DFT results

According to HSE06, the (100) surface of Na2AgCl3 in I4/mmm (7.8 Å film) has an ionization energy of 6.24 eV.
According to LDA, Cs4IrS2O2 in P-1 has a density of states within about 0.4 eV of the Fermi level of 0.555 states/eV per atom and a spin polarisation near the Fermi level of 33.09 %.